Calculated properties

Cr2Hf2C3 [P-1], Co substituting for Cr, 1 in 10
functional: HSE06
substitution energy E_sub: 0.25 eV

PtCoSi [F-43m, #216]
functional: PBEsol
E_form: -0.57 eV/atom

Al5PAsSb3 [Imm2, #44], (100) surface, 8.4 Å thick
functional: PBEsol
E_vac − E_CBM: 4.30 eV

V5Sb4 [I4/m, #87], W-for-vanadium substitution (12-fold site), site fraction 1/15
functional: WC
density of states N(E) averaged over approximately EF ± 0.4 eV: 0.741 states/eV per atom

FeIr2Pd [R-3m]
functional: PBEsol
lowest ω_opt(Γ) (< 0 if imaginary): 69.83 cm-1

Ca2PtPd3Si4 [P-4m2], neutral Pt-on-Si antisite (site 1 of 3), 40-atom cell
functional: SCAN+rVV10
density of states N(E) averaged over approximately EF ± 0.4 eV: 0.444 states/eV per atom

Co3Ni2Ag [P-6m2], (11-20) surface, 7.6 Å film
functional: PBEsol
average distance from each atom to its closest neighbor: 2.392 angstrom
separation of the film's two opposite outermost atomic planes: 7.296 angstrom
minimum nearest-neighbour distance: 2.329 angstrom

MgSbSe2Br [C2/m, #12]
functional: LDA
calculated smallest direct gap: 1.541 eV

AuCuIr2Ba4 [Pm, #6]
functional: LDA
density of states N(E) averaged over approximately EF ± 0.4 eV: 0.655 states/eV per atom

Ni2La5Sb [Fmmm, #69], Si-for-Sb substitution, site fraction 1/4
functional: HSE06
density of states N(E) averaged over approximately EF ± 0.4 eV: 0.827 states/eV per atom

InY4Se3 [I4/mmm, #139], (100) surface, 11.6 Å thick
functional: r²SCAN
average distance from each atom to its closest neighbor: 2.874 angstrom
separation of the film's two opposite outermost atomic planes: 9.503 angstrom
minimum nearest-neighbour distance: 2.788 angstrom

TiHfGe [P31m, #157], Mo-for-Hf substitution, site fraction 1/9
functional: PBEsol
substitution energy E_sub: 1.10 eV

AgAuCaSr, thin (110)-oriented layer, roughly 8 Å in thickness, outermost Ag sites occupied by Zn
functional: HSE06
calculated energy band gap: 0.00 eV

Ag2BaSb2 [P4/nmm, #129], (110) surface, 9.5 Å thick
functional: optB88-vdW
density of states N(E) averaged over approximately EF ± 0.2 eV: 0.454 states/eV per atom

Cr2Mo [P63/mmc, #194], (10-10) surface, 4.1 Å thick
functional: MACE-MPA-0 (machine-learned potential)
surface formation energy: 2.53 J/m²

LuScCF2 [C2/m]
functional: PET-MAD-S 1.6+D3(BJ) (machine-learned potential)
E_form: -2.73 eV/atom

Zn4K2Cs2Sb3P [Cm, #8]
functional: AM05
remark: doubtful: it includes the strain energy of another functional's geometry
mixing enthalpy with respect to P-3m1 CsKZn2Sb2 and P-3m1 CsKZn2P2: 25.09 meV/atom

ZrHfAs2S2 [C2, #5], P-for-As substitution, site fraction 1/10
functional: r²SCAN
substitution energy E_sub: -0.17 eV

AlGaCu [P4/nmm, #129]
functional: SevenNet-0 (machine-learned potential)
E_form: -0.14 eV/atom

Ta3WS7Se [Cm], I substituting for S (site 6 of 7), 1 in 21
functional: r²SCAN
remark: doubtful: it includes the strain energy of another functional's geometry
substitution energy E_sub: 0.62 eV

CoTa2 [I4/mcm, #140], (100) surface, 9.1 Å thick
functional: r²SCAN
density of states N(E) averaged over approximately EF ± 0.2 eV: 1.005 states/eV per atom

anticotunnite lithium oxide, Cr-for-Li substitution (3-fold site), site fraction 1/32
functional: LAK
remark: doubtful
calculated largest Eg near the Fermi energy: 2.696 eV
expt.: undoped Li2O (Fm-3m): band gap = 8.0 eV (single crystal)

Zn3Mg2SSe4 [R3m, #160], (11-20) surface, 8.0 Å thick
functional: r²SCAN
E_vac − E_VBM: 6.18 eV

AlGaSbAs [P1, #1]
functional: PBEsol
median optical transition energy E_med: 3.466 eV

CoCNO2H5Cl2 [C2/c], neutral N vacancy, 48-atom cell
functional: HSE06
calculated energy separation between the highest filled and lowest empty states: 0.881 eV
total spin moment per cell: 11 μB
maximum atom-resolved spin moment: 2.666 μB

GaLa5Se4 [I4/m, #87], (100) surface, 9.6 Å thick
functional: MACE-MPA-0 (machine-learned potential)
surface formation energy: 0.78 J/m²

zirconium triselenide [P21/m, #11], Ni-for-Se substitution (site 2 of 3), site fraction 1/24
functional: LDA
remark: doubtful: it includes the strain energy of another functional's geometry
substitution energy E_sub: 0.96 eV

AgPd2Sr2 [P4/mbm, #127]
functional: PBEsol
E_form: -0.42 eV/atom

Al3Cu2Ir2Ru3 [P-1, #2], neutral vacancy on the Ru sublattice (8-fold site), 30-site supercell
functional: r²SCAN
density of states N(E) averaged over approximately EF ± 0.4 eV: 0.806 states/eV per atom

AlAgLa4 [P4/mmm, #123], (101) surface, 10.9 Å thick
functional: HSE06
calculated energy band gap: 0.00 eV

RhCaN [P4/mmm, #123]
functional: PBEsol
E_form: -0.67 eV/atom

AlNb4GeC2 [P-6m2, #187], (11-20) surface, 6.3 Å thick
functional: rev-vdW-DF2
remark: doubtful: it includes the strain energy of another functional's geometry
surface formation energy: 2.64 J/m²